Simulation summary

At the HSE06 ΔSCF on r2SCAN geometries level, Sr on Hf's site next to Ta on Hf's site in monoclinic HfO2 (P21/c) (charge -1, atom: Ta with 7 O at 1.90 to 2.25 Å, part of the defect) (remark: such values missed their lab check, which had only other elements; the frozen core may make Ta's shifts 10 to 20% too large) shows a Ta 4f BE shift referenced to the tantalum-on-hafnium defect with charge +1 of -0.65 eV.

According to r²SCAN, a Zn atom (bonded to 4 O; 3.73 Å from the defect) (the lower in shift of 2 such) at an O vacancy (charge 0; the missing O was bonded to 1 In, 1 Ga and 2 Zn; nearest metals Zn at 1.6 Å, Zn at 1.7 Å, In at 2.2 Å, Ga at 2.4 Å and Zn at 2.8 Å) in In-Ga-Zn oxide (amorphous, 1:3:6 metal atomic ratio) (remark: not checked against measurements; a learned potential made the glass; with the core hole its sign may differ) has an initial-state ΔBE(Zn 1s) vs. the Zn mean in the defect-free film of 0.10 eV and an initial-state contribution to the Zn 1s binding energy shift, referenced to the same atom with no defect present of 0.13 eV.